DFT results

We ran DD-RSH-CAM on a substitutional hafnium impurity at the zinc site in ordered Mg₀.₁₂₅Zn₀.₈₇₅Se (F4̄3m) (ordered compound, not a random alloy, Wyckoff site 4b, 4 × Se at d_avg = 2.47 Å) (remark: a lower state may be missing) and found that its emission width at 300 K (hole capture at charge +1) is 0.31 eV. We ran PBEsol ΔSCF on r2SCAN geometries on a Si atom (bonded to 3 O at 1.63 to 1.66 Å and 1 Si at 2.51 Å; 1.4 Å from the defect's centre; 4.8 Å into the amorphous SiO2 from the electrode's outer plane) at an O vacancy (3.8 Å into the amorphous SiO2 from the electrode's outer plane) in a stack of Ru(0001)/a-SiO₂/Ru(0001) MIM structure with 1.1 added oxygen atoms per nm² (remark: atoms' shifts narrowly missed their lab check; one small model of the interface; the oxide's binding energies are probably too high) and found that its core-level Si 2p binding energy (from the Fermi level, calibrated to one measured line) is 102.38 eV. When tetragonal SrTiO₃(001) (TiO₂ termination), clean at the outset, carrying 14.9 adsorbed HCl per nm² (cell area 1.21 nm²) is calculated with r2SCAN+rVV10 (remark: a rebuilt layer, which a real surface needn't reach; from a provisional projection), the mean ICOHP of the intact back bonds to O before the modification (surface Sr bonded to 3 Cl of the added atoms) is -0.54 eV and the mean ICOHP of the intact back bonds to O after the modification (surface Sr bonded to 3 Cl of the added atoms) is -0.69 eV. We ran HSE06 ΔSCF on r2SCAN geometries on a substitutional magnesium impurity at the silicon site paired with a substitutional sulfur impurity at the carbon site in 4H-SiC (4H polytype, charge 0, on the Si site with 4 C at 1.88 to 1.89 Å and the C site with 4 Si at 1.89 Å, atom: Mg with 4 C at 2.03 to 2.60 Å and 1 S at 2.34 Å, part of the defect) (remark: such values missed their lab check, which had only other elements; the frozen core may make Mg's shifts 10 to 20% too large) and found that its core-level Mg 2p binding-energy shift (relative to Mg on Si's site at charge -2) is 1.19 eV.